DFT results

formula	space group	system	functional	remark	result
Co₅USi₃	P4/mmm, tetragonal	Ru(Co) defect (14-fold site), doped with 5% ruthenium	DFT (PBEsol)	doubtful	mean density of states in a window of roughly ±0.4 eV centred on E_F 1.472 states/eV per atom; spin polarisation near the Fermi level 24.74 %; total spin moment m_s of the cell 13.35 μB; highest spin magnetic moment among all atomic sites 1.357 μB
Fe₃Ru₆Ti₂HfC₃	C2/m, monoclinic	-	PET-OMat-S (machine-learned potential)	-	average volume per atom 12.4 Å3/atom
MoSi2-type PdTi₂	-	-	TM	-	mean density of states in a window of roughly ±0.2 eV centred on E_F 0.635 states/eV per atom; average Fermi velocity 4.176 10⁵ m/s
NiAs-type AlP	P6₃/mmc, hexagonal	(10-10) surface, 12.4-Å-thick slab	r2SCAN+rVV10	doubtful: it includes the strain energy of another functional's geometry	surface energy 1.37 J m-2
IrSrBa₂O₆	C2/m, monoclinic	-	revTPSS	doubtful: it includes the strain energy of another functional's geometry	formation energy per atom -2.07 eV/atom
InScSr	P4/nmm, tetragonal	-	PET-OMAD-S (machine-learned potential)	-	average volume per atom 31.0 Å3/atom
GaAu₄La₂Si₃	C222, orthorhombic	Al(Si) defect (4-fold site), site fraction 1/9	DFT (PBEsol)	-	mean density of states in a window of roughly ±0.4 eV centred on E_F 0.344 states/eV per atom
MoZrN₂	P31m, trigonal	(10-10) surface, 6.0-Å-thick slab	DFT (r2SCAN)	-	average nearest-neighbor distance 1.981 Å; separation of the film's two opposite outermost atomic planes 4.768 Å; shortest interatomic distance d_min 1.813 Å